{"formula": "Sn2SeS", "sg": "Pmc2_1", "xc": "optB86b-vdW", "net magnetization [μB/atom]": 0.00}